With LAK on r2SCAN geometries, we obtain for an O atom (bonded to 4 In; 2.21 Å from the defect) at interstitial H (charge -1; as a hydroxyl; nearest metals In at 2.6 Å, In at 2.7 Å, In at 2.7 Å, In at 2.8 Å and In at 2.9 Å) in a-In$_2$O$_3$ (remark: such values missed their lab check; a learned potential made the glass; it may ionize in a larger cell; metals trap two of the electrons, and in HSE06 such forms are almost never as stable as charge +1) a nuclear quadrupole coupling constant C_Q of ¹⁷O of 1.28 MHz. With r2SCAN+rVV10, we obtain for tetragonal (P42/nmc) ZrO2 with Sm on 12.5% of the cation sites and compensating vacancies on 3.12% of the O sites (stress-free, one quasi-random Zr28Sm4O62 cell) a density ρ of 6.274 g/cm3. With rev-vdW-DF2//r2SCAN+rVV10, we obtain for the reaction O-SiH2I* + NH2 → O-SiHI* + NH3 (hydrogen abstraction by a radical; following O-H* + SiH2I2 → O-SiH2I* + HI; the grafted Si is bonded to one O of the surface) on (101)-oriented alpha-cristobalite SiO$_2$ with a silanol number of 4.9 OH/nm2 (all single silanols) (1.63 nm² cell) (remark: not checked against measurements; depends by tenths of an eV on whether the radical is hydrogen-bonded; depends on whether the radical takes a hydrogen bond) an activation energy E$_a$ measured from the adsorbed state of -0.03 eV, an energy of the transition state with respect to the infinitely separated reactants of -0.63 eV, a reverse activation barrier E$_a$,r with respect to the adsorbed products of 1.09 eV and a largest energy rise from any state to any later state along the reaction coordinate, including product desorption of 0.65 eV. With ωB97M-V/SMD//B3LYP-D4, we obtain for the aqueous cleavage of the Si-O bond of Si(OSiH3)2(CH3)-OSiH3 (a cluster model of a low-k organosilicate) by water (helped by H2PO4⁻) (3 further explicit waters, etchant at 1 mol/L, associative path) (remark: this method missed its lab check) a ΔG‡ at 25 °C (maximum rise in G from the reactants or any prior minimum) of 84.6 kJ mol⁻¹, a log10(k$_{Eyring}$/s⁻¹) per bond at 25 °C with 1 mol/L etchant of -2.0 and a dilute-limit log k at 25 °C (k = second-order Eyring rate constant per bond in M⁻¹ s⁻¹) of -2.0. Calculations on Rh$_3$Te$_8$ (R$\bar{3}$) (r2SCAN structure) with HSE06 + Boltzmann transport with a constant mean free path (remark: the same calculation in r2SCAN missed its lab check; without dispersion, so weakly bound layers or chains may lie too far apart; so anisotropic that a polycrystal's value can lie far from the mean) yield an ordinary low-field Hall coefficient R$_H$ for B ∥ a at 295 K (negative for electrons) of -16.7 ×10⁻¹⁰ m³/C, an ordinary weak-field Hall coefficient at 295 K with the field along the c axis (negative for electron-like carriers) of -14.3 ×10⁻¹⁰ m³/C and an orientation-averaged normal Hall coefficient at 295 K (low field, negative for n-type conduction) of -15.9 ×10⁻¹⁰ m³/C. Calculations on the gas-phase reaction MoCl5 + cyclo[CH2SiH2CH2SiH2] → Mo(CH2SiH2CH2SiH2Cl)Cl4 (second reactant: a molecular model of a carbosilane ring of two Si; surface modeled: a low-k organosilicate) with ωB97X-D3(BJ) yield a R_Mo–Cl (reacting bond in reactant 1) of 2.28 angstrom, a Mayer bond order of the reacting Mo-Cl bond in the first reactant of 1.13, a Hirshfeld charge q_Mo in reactant 1 of 0.65 e, a separation between the Si and C atoms of the second reactant's reacting bond of 1.89 angstrom, a Mayer bond index for the Si-C bond that reacts in the second reactant of 1.03 and a net atomic charge of the reacting Si in reactant 2 by Hirshfeld partitioning of 0.34 e. With r2SCAN + Landauer transport, we obtain for P_Al substitution at the (112)[1$\bar{1}$0] STGB in θ-CuAl$_2$ (1.21 solute atoms per nm²) (remark: this method missed its lab check on pure metals' clean boundaries; may include another fault beside the boundary; a lower structure may exist; may not be converged) a change in specific resistance relative to the clean grain boundary of 0.108 fΩ m², an area-specific resistance of 0.696 fΩ m², a mean electron reflection probability of 40.9 % and a Landauer conductance per unit cross-sectional area of 0.5877 ×10¹⁵ S/m². Calculations on the reaction Zn(C2H5)2(g) + NH2* → NH(ZnC2H5)* + C2H6(g) (exchange with a surface group; the two bonds swap partners) at a surface Ga atom on otherwise clean GaN(10$\bar{1}$0) surface (a neighbouring N bears H, 1.32 nm² cell) with r2SCAN+rVV10 yield a zero-point vibrational contribution to ΔE$_{ads}$ in the pre-reaction state of -0.01 eV and a change in zero-point energy from the separated reactants to the separated products of -0.01 eV. Calculations on a Hf monovacancy in HfSiO$_4$ (I4$_1$/amd) (charge +2, spin 1, about C2 symmetry, nucleus: Si with 4 O at 1.60 to 1.70 Å, 1.7 Å from the atom with the most spin, mean of 2 alike) with HSE (remark: the state is in doubt; the isotropic part lacks core polarization) yield an isotropic hyperfine constant a(²⁹Si) of 15.8 MHz and an anisotropic ²⁹Si hyperfine constant b (A∥ = a + 2b) of -0.57 MHz. Calculations on an O atom (of a hydroxyl; neighbours Ga at 1.94 Å (which has 5 O), Ga at 1.97 Å (5 O); H at 0.968 Å; 0.97 Å from the defect) at interstitial H (charge +1; as a hydroxyl; nearest metals Ga at 2.4 Å, Ga at 2.5 Å, Ga at 3.0 Å, Ga at 3.3 Å and Ga at 3.4 Å) in a-Ga$_2$O$_3$ (1 eV broadening, energy scale calibrated to ZnO's measured peak) with r2SCAN with half a core hole (remark: such values missed their lab check; a learned potential made the glass) yield an O K-edge onset energy (σ = 0.25 Mb) of 534.70 eV, an intensity-weighted mean energy of the O K-edge absorption (528–548 eV) of 540.43 eV, an energy of the 1st of 2 peaks in the oxygen K-edge X-ray absorption spectrum of 536.7 eV and an E$_{peak}$ (O K-edge XAS, 2nd of 2 peaks) of 538.2 eV. With CCSD(T)//ωB97X-D3(BJ), we obtain for the gas-phase dissociative ionization e⁻ + BH2(NMe2) → BH2 + NMe2⁺ + 2 e⁻ (remark: not checked against measurements; a ground state's spin is unsure; the ion is taken intact, though it has a lower isomer) a thermodynamic threshold energy at 0 K of 14.62 eV. With r2SCAN+rVV10, we obtain for the reaction Sc* + 3 F* + PMe3(g) → Sc vacancy + ScF3(PMe3)(g) at a top Sc atom (originally bonded to 5 F) on ScF$_3$(100), fivefold site (1.62 nm² cell) (remark: not checked against measurements; the vacancy's form may be peculiar to r2SCAN+rVV10) an overall reaction energy per atom removed of 4.04 eV. Calculations on a Ba substitutional on Hf in monoclinic HfO$_2$ with HSE yield a zero-phonon line energy E$_{ZPL}$ for capture of an electron by the defect with charge -1 of 4.18 eV, a d$_{FC}$ (electron capture, initial charge state -1) of 1.47 eV, an avg. phonon energy (e⁻ capture at q = -1) of 70 meV, a Huang–Rhys factor S (lower bound, electron capture, q = -1) of 21.1, a classical electron capture barrier ΔE$_b$ (initial charge -1) of 1.25 eV and an emission maximum assuming radiative electron capture by a center of charge -1 of 2.71 eV. With r2SCAN ΔSCF on r2SCAN+rVV10 geometries, we obtain for a Cl atom (in Cl2Hf; bonded to Hf, and to Ti of the surface; one of 2 alike) of the adsorbed product of the step HfCl3* → HfCl2* + Cl* (earlier: HfCl4 dissociates at its bond to Cl) on clean TiN(100) (coverage 0.86 per nm²) (remark: its lab check passed, but had no case like this; the product may have lower forms) an E$_B$(Cl 2p3/2) (E$_F$ = 0, calibrated to one experimental line) of 199.64 eV. Calculations on an O vacancy (charge +1; the missing O was bonded to 3 In; nearest metals In at 1.9 Å, In at 2.0 Å, In at 2.1 Å, In at 3.5 Å and In at 3.8 Å) in amorphous In-Zn-O with In:Zn = 5:1 with r²SCAN (remark: not checked against measurements; a learned potential made the glass; it may ionize in a larger cell; this form is never the stable one in HSE06) yield a standard deviation of the full EPR spectrum due to In, Ga and H hyperfine splittings of 177.6 mT, a second-moment width √M$_2$ of the full In, Ga and H ESR hyperfine envelope omitting the nucleus with the largest share of M$_2$ of 116.2 mT and a spin participation number divided by the number of atoms in the cell (N ≈ 170) of 0.126. Calculations on an Al atom (in C2H6Al; bonded to 2 C, and to 2 O of the surface) of reacted AlMe3 (split into C2H6Al (on Al and O) and CH3 (on Al)) on pristine am-Al$_2$O$_3$ surface (coverage 0.90 per nm²) with r2SCAN ΔSCF on r2SCAN+rVV10 geometries (remark: not checked against measurements; one small patch, and a learned potential made the glass; other products may be lower) yield an Al 2p3/2 BE shift from Al bound to 3 C in gas-phase TMA of 0.70 eV, an initial-state part of the Al 2p3/2 shift (relative to Al bonded to 3 C in gaseous AlMe3) of 1.68 eV and a final-state (screening) part of the Al 2p3/2 shift (relative to Al bonded to 3 C in gaseous AlMe3) of -0.98 eV. Calculations on antipolar orthorhombic ZrO$_2$ (space group Pbca) in which yttrium and scandium substitute for 6.25% and 6.25% of the cations, respectively, and 3.12% of the oxygen sites are left empty to compensate (stress-free, one quasi-random Zr28Y2Sc2O62 cell) with r2SCAN+rVV10 (remark: not checked against measurements; a more distorted form of the stress-free polar phase is lower) yield an E − E_Pca2_1 of -6.9 meV per formula unit. With r2SCAN+rVV10 on rescaled r2SCAN geometries, we obtain for interstitial F in Ru2Al3 (I4/mmm) (under 1 bar each of HF and H2, if no compound forms) (remark: not checked against measurements) a log₁₀ solubility of F (F/host atomic ratio) at 100 °C of -36.6, a log₁₀ solubility of F (F/host atomic ratio) at 400 °C of -22.0 and a log₁₀ solubility of F (F/host atomic ratio) at 800 °C of -15.2. With RPBE ΔSCF on r2SCAN+rVV10 geometries, we obtain for a C atom (bonded to N and 2 C) of intact adsorbed aniline on clean c-TaN(100) with a distorted structure (coverage 0.65 per nm²) (remark: not checked against measurements; the thin slab distorts; the surface is metastable, as it has a lower form; the slab is probably too thin, so it may be 0.4 eV off) a core-level C 1s binding-energy shift (relative to C bonded to N and 2 C in gaseous aniline, after adding the adsorbate-free surface's work function) of -2.45 eV. With PBEsol on HSE06 geometries, we obtain for interstitial H (charge -1; 2.3 Å into the Al0.25Ga0.75N from the interface at the Ga face (0001) of GaN; nearest its centre are H at 0.0 Å, Ga at 1.8 Å and Ga at 1.8 Å) in a stack of pseudomorphic Al$_{0.25}$Ga$_{0.75}$N/GaN(0001) (remark: atoms' shifts narrowly missed their lab check; one small model of the interface; the alloy is an ordered stand-in) a defect-induced initial-state Al 2p CLS of a single atom at 3.8 Å from the centre of the defect of -0.48 eV. With r²SCAN, we obtain for an In atom (bonded to 5 O; to 6 O without the defect; 2.73 Å from the defect) at an O vacancy holding two H (charge +2; as one H on metal and a hydroxyl; the missing O was bonded to 2 In and 1 Zn; nearest metals In at 2.0 Å, In at 2.3 Å, Zn at 2.7 Å, Ga at 3.4 Å and Ga at 3.6 Å) in a-InGaZnO$_4$ (remark: such values missed their lab check, which had only other elements; a learned potential made the glass; the structure isn't a minimum in HSE06) a ¹¹⁵In quadrupolar coupling constant C_Q of 119 MHz and a η (EFG) of 0.72. Calculations on an O atom (neighbours Ga at 1.84 Å (which has 4 O), Ga at 1.90 Å (5 O), Zn at 1.96 Å (5 O)) in amorphous multicomponent oxide with In, Ga and Zn cations in a mole ratio of 2:1:2 (defect-free, quenched sample 3) with r2SCAN ΔSCF (remark: not checked against measurements; a learned potential made the glass) yield an O 1s BE shift vs. mean O BE of the defect-free film of -0.16 eV. Calculations on rutile TiO$_2$ with 2 Ga_Ti and 1 V_O per 8-f.u. cell (lowest arrangement found, (110) film at 0% biaxial strain, space group Cm, the ideal rutile cell's axes a ≤ b, single domain at 0 K and fixed strain) with r2SCAN+rVV10 with PBEsol's Born charges and ε∞ (remark: this method missed its lab check; functionals disagree on whether it's polar; for one orientation of the dopants; the cell is polar, so this may be a frozen ferroelectric's response; undoped rutile TiO2 comes out much too soft) yield a lowest principal static dielectric constant of 52.5, an intermediate principal static relative permittivity of 86.4 and a static dielectric constant κ along the highest-permittivity principal axis of 424. With RPBE//rev-vdW-DF2, we obtain for the (10$\bar{1}$0) face of Pd$_2$Si (P$\bar{6}$2m) (outer planes as cut: Pd/Si/Pd/Pd2Si at depths of 0.0/0.3/0.7/2.2 Å) (remark: not checked against measurements) a γ$_{surf}$ of 1.18 J/m^2.